{"compound": "YPt2Zn", "space_group": "Pnma", "method": "r²SCAN", "wavelength at the reflectance minimum [nm]": 720, "dip reflectivity R_dip [%]": 50}
{"compound": "CuAg₂GeTe₄", "space_group": "I-4", "method": "r2SCAN+rVV10", "wavelength at the reflectance minimum [nm]": 550, "dip reflectivity R_dip [%]": 20}
{"compound": "Y₆CS₅", "space_group": "C2/m", "method": "r²SCAN", "wavelength at the reflectance minimum [nm]": 510, "dip reflectivity R_dip [%]": 8}
{"compound": "Pt₂Sc₂La₂O", "space_group": "I4/mmm", "method": "r²SCAN", "wavelength at the reflectance minimum [nm]": 430, "dip reflectivity R_dip [%]": 32}
{"compound": "PtRh₃", "space_group": "C2/m", "method": "r²SCAN", "wavelength at the reflectance minimum [nm]": 410, "dip reflectivity R_dip [%]": 75}
{"compound": "LaScCu2Ge2", "space_group": "P-3m1", "method": "r²SCAN", "wavelength at the reflectance minimum [nm]": 390, "dip reflectivity R_dip [%]": 39}
{"compound": "RhNiO₂", "space_group": "Pmmm", "method": "r2SCAN+U", "wavelength at the reflectance minimum [nm]": 410, "dip reflectivity R_dip [%]": 38}
{"compound": "Cr₄AuS₈", "space_group": "F-43m", "method": "r²SCAN", "wavelength at the reflectance minimum [nm]": 690, "dip reflectivity R_dip [%]": 20}
{"compound": "La2PdSb2", "space_group": "P63mc", "method": "r2SCAN+rVV10", "wavelength at the reflectance minimum [nm]": 460, "dip reflectivity R_dip [%]": 36}
{"compound": "Ca2PtZn4Ge3", "space_group": "P-4m2", "method": "r²SCAN", "wavelength at the reflectance minimum [nm]": 700, "dip reflectivity R_dip [%]": 40}
{"compound": "Ga₄IrRh₂Ca", "space_group": "R-3m", "method": "r²SCAN", "wavelength at the reflectance minimum [nm]": 420, "dip reflectivity R_dip [%]": 41}
{"compound": "LaMg5Ge2", "space_group": "Immm", "method": "r²SCAN", "wavelength at the reflectance minimum [nm]": 540, "dip reflectivity R_dip [%]": 53}
{"compound": "Hf2VCo3", "space_group": "R-3m", "method": "r²SCAN", "wavelength at the reflectance minimum [nm]": 630, "dip reflectivity R_dip [%]": 56}
{"compound": "Sr2Ca2In2N", "space_group": "I41/amd", "method": "r²SCAN", "wavelength at the reflectance minimum [nm]": 550, "dip reflectivity R_dip [%]": 43}
{"compound": "Ru2AlGe", "space_group": "P4/mmm", "method": "r²SCAN", "wavelength at the reflectance minimum [nm]": 710, "dip reflectivity R_dip [%]": 22}
{"compound": "AgFe₂Ti₃", "space_group": "P4/mmm", "method": "r²SCAN", "wavelength at the reflectance minimum [nm]": 430, "dip reflectivity R_dip [%]": 48}
{"compound": "Ca2Cu4AlSi3", "space_group": "P-4m2", "method": "r²SCAN", "wavelength at the reflectance minimum [nm]": 460, "dip reflectivity R_dip [%]": 39}
{"compound": "NbNiCuZn", "space_group": "P4mm", "method": "r²SCAN", "wavelength at the reflectance minimum [nm]": 480, "dip reflectivity R_dip [%]": 41}
{"compound": "Pt₆Sr₂GeP", "space_group": "Pmmn", "method": "r²SCAN", "wavelength at the reflectance minimum [nm]": 630, "dip reflectivity R_dip [%]": 48}
{"compound": "MgFe6Ge6", "space_group": "P6/mmm", "method": "r²SCAN", "wavelength at the reflectance minimum [nm]": 480, "dip reflectivity R_dip [%]": 47}
{"compound": "Nb₂TaIn₂S₆", "space_group": "R32", "method": "r2SCAN+rVV10", "wavelength at the reflectance minimum [nm]": 600, "dip reflectivity R_dip [%]": 31}
{"compound": "Ag₅SbS₆", "space_group": "C2/m", "method": "r²SCAN", "wavelength at the reflectance minimum [nm]": 550, "dip reflectivity R_dip [%]": 20}
{"compound": "IrRh₂CoLa₆", "space_group": "R3", "method": "r²SCAN", "wavelength at the reflectance minimum [nm]": 420, "dip reflectivity R_dip [%]": 49}
{"compound": "RhKP", "space_group": "P4/nmm", "method": "r2SCAN+rVV10", "wavelength at the reflectance minimum [nm]": 630, "dip reflectivity R_dip [%]": 21}